* TaNbC2 (space group R-3m), +2.25% biaxial strain in the (0001) plane: PET-MAD-S 1.6 (machine-learned potential) mean atomic volume 11.5 Å^3/atom
* AgIn (space group P4/mmm, no. 123): DFT-PBEsol mean atomic volume 19.8 Å^3/atom
* wurtzite MgSe (space group P63mc, no. 186), (11-20) in-plane biaxial strain of +4.5%: DFT-PBEsol mean atomic volume 27.4 Å^3/atom
* WMoS3O (space group P1, no. 1): DFT-PBEsol mean atomic volume 15.4 Å^3/atom